{"compound": "Zn7Rh(O2)8", "space_group": "P-1, No. 2", "method": "DFT-r2SCAN", "crystal density [g cm⁻³]": 5.79, "energy relative to competing phases [meV atom⁻¹]": 293, "energy of cohesion [eV/atom]": 3.34}
{"compound": "AlV3O9", "space_group": "C2/c", "method": "DFT-r2SCAN", "crystal density [g cm⁻³]": 2.85, "energy relative to competing phases [meV atom⁻¹]": 0, "energy of cohesion [eV/atom]": 5.95}